Formula  Case  Functional  Remark  Binding energy with an adjacent titanium vacancy, positive when binding is favorable [eV]  Difference in vacancy-mediated diffusion activation energy from Ti self-diffusion, taken as barrier difference less vacancy binding energy [eV]
Mg on Ti's site in amorphous Ti42C17N41  mean over sites  r2SCAN  not checked against measurements; a learned potential made the glass; some hops differ from the host atom's; sites were chosen for an easy hop of the host's atom  0.18  -1.10